Simulation summary

AuGa$_2$Hf [P4/mmm] | r2SCAN | formation energy from the elements: -0.46 eV/atom
Cs2Ba3Mn2Mo3O20 [I-4] | r2SCAN | formation energy from the elements: -2.27 eV/atom
Cu$_5$Sn$_4$ [Pmm2] | r2SCAN | formation energy from the elements: 0.06 eV/atom
C$_2$NbTh [R$\bar{3}$m] | r2SCAN | formation energy from the elements: -0.42 eV/atom
AlBr (aluminum monobromide) [F$\bar{4}$3m] | r2SCAN | formation energy from the elements: 0.09 eV/atom
HgVW$_3$ [P4/nmm] | r2SCAN | formation energy from the elements: 0.08 eV/atom
ZrBi2 [Pnnm] | r²SCAN+rVV10 | formation energy from the elements: -0.38 eV/atom
KBiO$_3$ (potassium bismuthate) [R$\bar{3}$c], without spin polarization | r²SCAN+rVV10 | formation energy from the elements: -1.34 eV/atom
GeIrTa [P$\bar{6}$2m] | r2SCAN | formation energy from the elements: -0.40 eV/atom
Y3AuO6 [C2/m] | r2SCAN | formation energy from the elements: -2.99 eV/atom
AcGe2 [Cmmm] | r2SCAN | formation energy from the elements: -0.66 eV/atom
Tl2S [P63/mmc] | r2SCAN | formation energy from the elements: -0.43 eV/atom; vs measured: Tl2S (R-3): formation enthalpy = -97.1 kJ/mol (298 K)
Ba$_2$LaO$_3$ [Immm] | r²SCAN+rVV10 | formation energy from the elements: -2.94 eV/atom
Mg2InTaO6 [R3] | r2SCAN | formation energy from the elements: -2.77 eV/atom
HO$_4$PbV [P$\bar{1}$] | r²SCAN+rVV10 | formation energy from the elements: -1.95 eV/atom
Al$_2$CsPt$_2$ [R$\bar{3}$m] | r²SCAN+rVV10 | formation energy from the elements: -0.46 eV/atom
GaN$_4$Ti$_8$ [I4/m] | r2SCAN | formation energy from the elements: -1.38 eV/atom
As$_2$BaOTi$_2$ [P4/mmm] | r2SCAN | formation energy from the elements: -1.82 eV/atom
AgBi2O4 [P4/ncc] | r2SCAN | formation energy from the elements: -0.95 eV/atom
Cu$_4$Ga$_3$OsTe$_8$ [P$\bar{4}$] | r2SCAN | formation energy from the elements: -0.15 eV/atom
Mo$_{12}$O$_{47}$SeTiZr$_5$ [Cm] | r²SCAN+rVV10 | formation energy from the elements: -2.47 eV/atom
B$_8$F$_{16}$H$_{32}$Si$_4$TiZr [C222] | r²SCAN+rVV10 | formation energy from the elements: -1.20 eV/atom
ZrNiSn [P-62m] | r2SCAN | formation energy from the elements: -0.55 eV/atom
Ag$_2$S (silver sulphide) [Cmcm] | HSEsol | formation energy from the elements: -0.12 eV/atom; vs measured: Ag2S (α orthorhombic, P21/c): formation enthalpy = -32.59 kJ/mol (298.15 K)
Sc3BO2 [P63/mmc] | r2SCAN | formation energy from the elements: -2.11 eV/atom
MgTe$_2$Zn [R3m] | r²SCAN+rVV10 | formation energy from the elements: -0.76 eV/atom
BiAlS3 [Ama2] | r²SCAN+rVV10 | formation energy from the elements: -0.81 eV/atom
Ni2Te3Se [P63mc] | r²SCAN+rVV10 | formation energy from the elements: -0.24 eV/atom
Ge$_{24}$N$_{31}$P [R3m] | r²SCANh | formation energy from the elements: 0.01 eV/atom
Ge$_2$TiW$_5$ [Pmma] | r2SCAN | formation energy from the elements: -0.03 eV/atom
Al$_2$As$_2$Ni$_2$O$_9$ [P$\bar{1}$] | r²SCAN+U | formation energy from the elements: -1.99 eV/atom
Cs2Mg2S3 [C2/m] | r²SCAN+rVV10 | formation energy from the elements: -1.54 eV/atom